We ran rev-vdW-DF2 on Ag₂CuSn (Fm3̄m) and found that its electronic density of states near the Fermi level (within about 0.2 eV) is 0.228 states/eV per atom and its average electron speed at the Fermi level is 11.41 10⁵ m/s. We ran DFT (PBE) on PbTi2SnO6 (P4/mmm) (at 4.5 GPa) (remark: doubtful) and found that its electron effective mass m* is 0.67 m_e. When SrHfO₃ (P4/mbm) is calculated with DFT-LDA (remark: doubtful: it includes the strain energy of another functional's geometry), the ΔHf is -3.7 eV/atom. In the lab, SrHfO3 (monoclinic) shows a formation enthalpy of -1827 kJ/mol. We ran r2SCAN meta-GGA on SiGa (F4̄3m) (remark: doubtful) and found that its cell volume per atom is 22 Å3/atom. When CdSiN₂ (P3m1) (keeping the ZnSiN₂ lattice) is calculated with PET-OMAD-S (machine-learned potential), the second-order elastic constant C44 is 53.00 GPa, the Poisson's ratio (Voigt–Reuss–Hill average) is 0.410, the polycrystalline longitudinal sound velocity is 7.248 km s⁻¹, the polycrystalline shear wave velocity is 2.826 km s⁻¹ and the Debye characteristic temperature from elastic data is 436.1 K. We ran PET-OMat-S (machine-learned potential) on CaMgH₄ (P2₁/m) (biaxial ε∥ = -0.75%, (010) plane) (remark: without LO-TO splitting) and found that its top zone-centre optical mode is 1384 cm-1. We ran MACE-MPA-0 (machine-learned potential) on Ge₂In₂O₅ (P3̄m1) (remark: doubtful: it includes the strain energy of another functional's geometry) and found that its ΔHf is -1.2 eV/atom. We ran DFT (PBE) on KLiPbN2 (P-4m2) and found that its ΔHf is 0.3 eV/atom. When o-Ni₄B₃ (biaxial ε∥ = +1.6%, (010) plane) is calculated with DFT (PBEsol), the maximum first-shell bond length around boron is 2.442 Å and the lattice strain Δd/d0 of the (010) planes is -1.834 %. We ran r2SCAN meta-GGA on Li7NbO6 (R3) (+2% biaxial strain in the (0001) plane, other dimensions held) (remark: doubtful) and found that its electron effective mass m* is 2.83 m_e. When ordered Sn₀.₅Ge₀.₅ (F4̄3m) is calculated with DFT (PBEsol), the cell volume per atom is 29 Å3/atom. We ran r2SCAN meta-GGA on AgInV₂O₆ (P4/mmm) (P = 16 GPa) and found that its electronic density of states near the Fermi level (within about 0.2 eV) is 0.293 states/eV per atom and its electron spin polarization in an energy window around EF is 34.78 %. When HfVO₄ (Cmmm) (biaxial ε∥ = +3%, (001) plane) is calculated with DFT (PBEsol) (remark: doubtful), the energy relative to the unstrained structure is 18.94 meV atom⁻¹. When SnGeSi₂O₈ (Pm) (biaxial ε∥ = -1.5%, (001) plane) is calculated with DFT (PBEsol), the cell volume per atom is 9 Å3/atom. When TiNb₂N₃ (Immm) (uniaxially strained by +2% along [001]) is calculated with r2SCAN meta-GGA, the computed Eg is 0.0 eV. When InGa₅P₆ (Cm) is calculated with PBE+rVV10L (remark: doubtful: it includes the strain energy of another functional's geometry), the ΔHf is -0.4 eV/atom.